Computed values

We ran PET-MAD on ScRhSi (101) [Pnma] and found that its non-dissociative N₂ adsorption energy for structures optimised and evaluated with a machine-learning interatomic potential is -0.80 eV.
We ran PET-MAD on Ni₃OsIr₂Pt₂ (104) [P4/mmm] and found that its non-dissociative N₂ adsorption energy for structures optimised and evaluated with a machine-learning interatomic potential is -0.52 eV.